formula  symmetry  theory  magnetic moment [μB per atom]
Fe2Co2MnO8  C2221  r²SCAN  0.4